{"formula": "HfSSe", "sg": "Cm", "xc": "PBE+D3(BJ)", "remark": "doubtful", "effective mass of electrons [m0]": 0.48}
{"formula": "Ga2Al3AsSb4", "sg": "R3m", "xc": "DFT-PBEsol", "remark": "doubtful: the gap is so narrow that the bands may be inverted", "effective mass of electrons [m0]": 0.08}
{"formula": "Mg3Cd3S3Te2Se", "sg": "P31m", "xc": "DFT-PBE", "effective mass of electrons [m0]": 0.15}
{"formula": "rhombohedral RuLaSr2O6", "sg": "No. 148", "xc": "DFT-PBEsol", "remark": "doubtful: the gap is so narrow that the bands may be inverted", "effective mass of electrons [m0]": 0.76}
{"formula": "monoclinic SnTiHf2Y4O14", "sg": "No. 12", "xc": "DFT (LDA)", "effective mass of electrons [m0]": 1.56}
{"formula": "monoclinic ordered Hf0.5Zr0.5Cl4", "sg": "No. 3", "xc": "DFT (LDA)", "effective mass of electrons [m0]": 1.97}
{"formula": "orthorhombic ordered CoBr2.5Cl0.5", "sg": "No. 38", "xc": "rev-vdW-DF2", "effective mass of electrons [m0]": 1.18}
{"formula": "orthorhombic AlGaCu2O4", "sg": "No. 58", "xc": "DFT-PBE", "effective mass of electrons [m0]": 0.56}